{"compound": "BaGaAl", "space_group": "P3m1", "method": "r²SCAN+SOC", "density of electronic states g(E) within roughly 0.4 eV on either side of the Fermi level [states/eV per atom]": 0.575}
{"compound": "tetragonal RuCoCu2", "space_group": "P4/mmm", "system": "Pt_Co, sublattice concentration 1/9", "method": "DFT-PBEsol", "density of electronic states g(E) within roughly 0.4 eV on either side of the Fermi level [states/eV per atom]": 1.162, "near-EF spin polarization [%]": -31.81, "net magnetic moment of the simulation cell (spin only) [μ_B]": 15.67, "largest local spin magnetic moment μ_spin [μ_B]": 1.748}
{"compound": "tetragonal IrCoNi4Al6", "space_group": "I4mm", "method": "DFT-HSE06", "density of electronic states g(E) within roughly 0.4 eV on either side of the Fermi level [states/eV per atom]": 0.323}
{"compound": "Y4AuAg3", "space_group": "P4/mmm", "system": "neutral Y-on-Au antisite, 32-atom cell", "method": "r²SCAN+SOC", "density of electronic states g(E) within roughly 0.4 eV on either side of the Fermi level [states/eV per atom]": 0.826}
{"compound": "monoclinic TaMo3Ge4Si4", "space_group": "Pm", "system": "As_Si (next to 3 Ge, 3 Mo, 2 Si and 2 Ta), sublattice concentration 1/8", "method": "DFT-HSE06", "density of electronic states g(E) within roughly 0.4 eV on either side of the Fermi level [states/eV per atom]": 0.126}
{"compound": "Hf6C3N2O", "space_group": "P-1", "method": "HSEsol", "density of electronic states g(E) within roughly 0.4 eV on either side of the Fermi level [states/eV per atom]": 0.190}
{"compound": "Hf5Ga", "space_group": "Cmmm", "system": "Pb substituting for Ga, 1 in 6", "method": "optB88-vdW", "density of electronic states g(E) within roughly 0.4 eV on either side of the Fermi level [states/eV per atom]": 1.040}
{"compound": "tetragonal Ca2Pt3InAl4", "space_group": "P-4m2", "system": "neutral V_Pt (5-fold site), supercell of 30 atoms", "method": "DFT-r2SCAN", "density of electronic states g(E) within roughly 0.4 eV on either side of the Fermi level [states/eV per atom]": 0.454}
{"compound": "trigonal SnSi3", "space_group": "P3m1", "system": "Al_Sn (site 2 of 2), sublattice concentration 1/8", "method": "TM", "density of electronic states g(E) within roughly 0.4 eV on either side of the Fermi level [states/eV per atom]": 0.105}
{"compound": "cubic YPd3S4", "space_group": "Pm-3n", "system": "Br_S, sublattice concentration 1/16", "method": "DFT-PBEsol", "density of electronic states g(E) within roughly 0.4 eV on either side of the Fermi level [states/eV per atom]": 0.303}
{"compound": "TaWN2", "space_group": "Cmc21", "system": "Sb substituting for Ta, 1 in 8", "method": "DFT-r2SCAN", "density of electronic states g(E) within roughly 0.4 eV on either side of the Fermi level [states/eV per atom]": 0.354}
{"compound": "tetragonal SrNiSi3", "space_group": "I4mm", "method": "r²SCAN+SOC", "density of electronic states g(E) within roughly 0.4 eV on either side of the Fermi level [states/eV per atom]": 0.309}
{"compound": "triclinic CaRhAl11", "space_group": "P-1", "system": "neutral Al_i, supercell of 26 atoms", "method": "HISS+SOC", "density of electronic states g(E) within roughly 0.4 eV on either side of the Fermi level [states/eV per atom]": 0.316}
{"compound": "CuCoCr4S8", "space_group": "F-43m", "method": "DFT-HSE06", "density of electronic states g(E) within roughly 0.4 eV on either side of the Fermi level [states/eV per atom]": 0.197, "near-EF spin polarization [%]": 83.14, "largest local spin magnetic moment μ_spin [μ_B]": 2.988}
{"compound": "trigonal Pt2SbSe3", "space_group": "P-3", "system": "As_Sb, sublattice concentration 1/6", "method": "r²SCAN+rVV10", "density of electronic states g(E) within roughly 0.4 eV on either side of the Fermi level [states/eV per atom]": 0.365}
{"compound": "cubic Ni3In", "space_group": "Pm-3m", "system": "Ru_In, sublattice concentration 1/8", "method": "DFT-PBEsol", "density of electronic states g(E) within roughly 0.4 eV on either side of the Fermi level [states/eV per atom]": 1.185, "near-EF spin polarization [%]": -2.11, "largest local spin magnetic moment μ_spin [μ_B]": 0.029}